When gaseous CH2FCH=CH2 (name: 3-fluoropropene) is calculated with CCSD(T)//ωB97X-D3(BJ), the vertical IP is 10.41 eV and the ionization energy (adiabatic) is 10.06 eV.

We ran transition-state theory on HSE06-D3(BJ)//r2SCAN+rVV10 on the reaction O-H* + Hf(NMe2)4 → O-Hf(NMe2)3* + HNMe2 (Hf(NMe2)4 = tetrakis(dimethylamido)hafnium) at a full inhibitor layer of acetic acid (bound by AcOH + OH* → C2H3O2* + H2O; 3.4 per nm²), less one molecule per cell, on amorphous SiO₂ surface with an OH density of 4.1 nm⁻² (1.45 nm² supercell, gas pressure 10 Pa) (remark: not checked against measurements; from a constrained structure, not a true saddle; one patch of a glass that a learned potential made; the slab has a lower form; with estimated vibrations) and found that its log10 of the net rate per site in s⁻¹ at 150 °C, ignoring competing reactions is 3.3, its log10 of the net rate per site in s⁻¹ at 250 °C, ignoring competing reactions is 1.7 and its log10 of the net rate per site in s⁻¹ at 350 °C, ignoring competing reactions is 0.6.

When the isolated neutral F–Co diatomic system (spin-polarized (unrestricted), lowest state found) is calculated with scalar-relativistic r2SCAN, the number of unpaired electrons (nα − nβ) at r = 0.4 Å is 2, the number of unpaired electrons (nα − nβ) at r = 0.45 Å is 2, the number of unpaired electrons (nα − nβ) at r = 0.5 Å is 2, the number of unpaired electrons (nα − nβ) at r = 0.6 Å is 2, the number of unpaired electrons (nα − nβ) at r = 0.7 Å is 2 and the number of unpaired electrons (nα − nβ) at r = 0.8 Å is 2.

We ran transition-state theory on HSE06-D3(BJ)//r2SCAN+rVV10 on (2,4-dimethylpentadienyl)(ethylcyclopentadienyl)ruthenium adsorbed on (0001) surface of β-Si₃N₄ with 6.0 OH and 6.0 NH groups per square nanometre (lateral cell area: 1.50 nm²) (remark: not checked against measurements; the slab has a lower form) and found that its Arrhenius activation energy for molecular desorption (250 °C) is 0.93 eV, its lg(k_des/s⁻¹), molecular desorption, T = 150 °C is 6.9, its lg(k_des/s⁻¹), molecular desorption, T = 250 °C is 9.0, its lg(k_des/s⁻¹), molecular desorption, T = 350 °C is 10.4 and its lg(k_des/s⁻¹), molecular desorption, T = 450 °C is 11.4.

We ran ωB97M-V//ωB97X-D3(BJ) on gaseous Se(SMe) (name: (methanethiolato)selenium) (remark: not checked against measurements) and found that its ionization energy (adiabatic) is 8.50 eV.

When the reaction Si(NH₂)₂(NHSiH₃)₂ + H₂O → NH₃ + Si(OH)(NH₂)(NHSiH₃)₂ in aqueous solution (solutes in molecular (undissociated) form, 1 M in pure water, implicit solvation only) is calculated with ωB97M-V/SMD//B3LYP-D4 (remark: checked against only a few measurements), the reaction free energy at 25 °C is -49.8 kJ/mol and the change in electronic energy on reaction is -38.3 kJ/mol.

When the gas-phase reaction B(NH2)2(NMe2) → B(NH2)(NMe2) + NH2 is calculated with CCSD(T)//PBE0-D3(BJ) (remark: not checked against measurements), the enthalpy of bond dissociation at 298 K is 510.0 kJ/mol.

When the aqueous cleavage of the Si-O bond of Si(CH2NH2)(OH)2-OSiH3 (a cluster model of a low-k film or a silane's monolayer) by HF with H3O⁺ (1 M pre-complexed etchant, +3 explicit H2O, associative route) is calculated with r2SCAN-D4/SMD//B3LYP-D4 (remark: this method missed its lab check; the change with temperature is unreliable), the log10 of the per-bond transition state theory rate in s⁻¹ at 80 °C with 1 M preformed etchant complex is 9.0.

We ran DFT-r2SCAN on an In atom (neighbours O at 2.06, 2.10, 2.13, 2.18 and 2.23 Å; H at 2.30 Å; nearest metal Ga at 2.90 Å; 2.3 Å from the defect) at interstitial H (charge 0; as H on metal; nearest metals In at 2.3 Å, In at 2.5 Å, In at 2.6 Å, Ga at 2.7 Å and In at 2.8 Å) in low-density a-InGaZnO₄ (ρ = 4.75 g/cm³) (remark: a learned potential made the glass; the structure isn't a minimum in HSE06; this form is never the stable one in HSE06) and found that its local s spin magnetization inside the PAW sphere is -0.008 electrons, its np↑ − np↓ within the atomic PAW sphere is -0.002 electrons and its d-projected spin population within the atomic PAW sphere is 0.007 electrons.

When the isolated neutral Rb–W diatomic system (lowest electronic state located, positive if the negative end points away from W) is calculated with scalar-relativistic r2SCAN, the permanent dipole moment (PDM) at R = 1.4 Å is -0.57 D, the permanent dipole moment (PDM) at R = 1.5 Å is -0.94 D, the permanent dipole moment (PDM) at R = 1.6 Å is -1.43 D, the permanent dipole moment (PDM) at R = 1.8 Å is -5.74 D, the permanent dipole moment (PDM) at R = 2 Å is -6.01 D and the permanent dipole moment (PDM) at R = 2.2 Å is -6.28 D.

When BuPO3H2 adsorbed on Si0.5Ge0.5(100)-(2×1), with one H on each dimer atom (coverage 0.41 per nm², intact) is calculated with r2SCAN+rVV10 (remark: one random arrangement of the alloy; at best metastable, as a reacted form is lower in r2SCAN+rVV10), the shortest nonbonded H···H distance between adsorbate and surface is 1.69 Å and the maximum adsorption-induced P–O bond length change is -0.013 Å.

When CH3F adsorbed on bare Co(0001) (coverage 1.19 per nm², intact) is calculated with r2SCAN+rVV10, the net atoms-in-molecules (Bader) charge on the adsorbate is -0.04 e, the Δφ upon adsorption is -0.76 eV and the absolute Hirshfeld spin moment of the adsorbate is 0.03 Bohr magnetons.

We ran HSE06 on r2SCAN geometries on an In atom (neighbours O at 2.09, 2.10, 2.10 and 2.25 Å; nearest metal Ga at 3.21 Å; 2.03 Å from the defect) with the most spin in its sphere at an O vacancy holding one H (charge 0; as H on metal; the missing O was bonded to 2 In, 1 Ga and 1 Zn; nearest metals In at 1.9 Å, In at 2.0 Å, In at 2.6 Å, In at 2.8 Å and Ga at 3.4 Å) in a-InGaZnO (In:Ga:Zn = 2:3:1) (remark: a learned potential made the glass; this form is never the stable one in HSE06) and found that its local s spin magnetization inside the PAW sphere is 0.073 electrons, its np↑ − np↓ within the atomic PAW sphere is 0.036 electrons and its d-projected spin population within the atomic PAW sphere is 0.014 electrons.

When (Y, Mo) co-doped anatase TiO₂ (2 Y_Ti + 1 Mo_Ti in 8 f.u.) (stress-free P1 structure, lowest-energy arrangement identified) is calculated with DD-PBE0 on r2SCAN+rVV10 geometries (remark: not checked against measurements; the anatase cell is partly reconstructed), the calculated Eg is 3.74 eV.

We ran DFT-r2SCAN on substitutional carbon at the oxygen site in a monoclinic HfO₂(010) capacitor with two W(110) electrodes and 5.6 extra oxygen atoms per nm² (1.5 Å from the outermost atomic plane of the electrode at interface 1, coordinated by 2 Hf and 2 W, 9.4×10¹³ cm⁻²) (remark: one site in one model; only its sign was checked against measurements) and found that its electron barrier shift (positive for an increase in effective work function) is 0.11 eV.

When a surface Ru atom (bonded to H and 9 Ru, and to S of the adsorbate; 1.2 Å below the adsorbate-free surface's top heavy atom) beside reacted PhSH (split into C6H5S (on O and Ru) and H (on Ru)) on Ru(0001), with a quarter layer of O in hcp hollows (2×2) (coverage 0.99 per nm²) is calculated with PBEsol ΔSCF on r2SCAN+rVV10 geometries (remark: its lab check passed, but had no case like this; other products may be lower), the Fermi-referenced Ru 3d5/2 XPS binding energy calibrated to a single measured peak is 279.84 eV and the Ru 3d5/2 chemical shift referenced to the substrate's own Ru 3d5/2 line is -0.15 eV.